Calculated properties

Calculations on Cs2Sn2O3 in R-3m with HSE06 yield a computed minimum vertical gap between the valence and conduction bands of 1.69 eV and a computed E_gap with SO coupling of 1.61 eV.
With HSE06, we obtain for Sr3GeO in P63/mmc a computed minimum vertical gap between the valence and conduction bands of 1.36 eV, a computed E_gap with SO coupling of 1.30 eV, a density ρ of 4.48 g/cm³ and an E_hull (compound itself excluded from the hull) of 54 meV atom⁻¹.
With PBEsol, we obtain for Tl2HgCdInTa3O14 in C2/c a computed minimum vertical gap between the valence and conduction bands of 0.84 eV.
Calculations on Li2ZnGeS4 in Pc with HSE06 yield a computed minimum vertical gap between the valence and conduction bands of 4.02 eV and a computed E_gap with SO coupling of 3.88 eV. In experiments on Li2ZnGeS4 (Pc), the band gap is 3.49 eV (β, monoclinic).
With HSE06, we obtain for TiH6C2P2O6 in P63 a computed minimum vertical gap between the valence and conduction bands of 5.08 eV.
With HSE06+D3, we obtain for ThSn2S4 in I4/mmm a computed minimum vertical gap between the valence and conduction bands of 1.43 eV, a computed E_gap with SO coupling of 0.41 eV, a density ρ of 5.96 g/cm³ and an E_hull (compound itself excluded from the hull) of 124 meV atom⁻¹.
Calculations on LaOCl in R-3m with HSE06 yield a computed minimum vertical gap between the valence and conduction bands of 5.50 eV.
With HSE06, we obtain for GdCrO4 in I41/amd a computed minimum vertical gap between the valence and conduction bands of 1.82 eV.